Computed values

We ran hybrid DFT (HSE06) on a hydrogen interstitial adjacent to carbon on the boron site in cubic boron nitride (charge -1, spin 1/2, about Cs symmetry, nucleus: B with 4 N at 1.48 to 1.58 Å, 2.8 Å from the atom with the most spin, mean of 2 alike) (remark: this charge is never the stable one; in a test radical the isotropic part was over 25% off the all-electron value) and found that its isotropic ¹¹B hyperfine coupling constant is -8.80 MHz and its ¹¹B anisotropic hyperfine constant b (A∥ = a + 2b) is 1.45 MHz.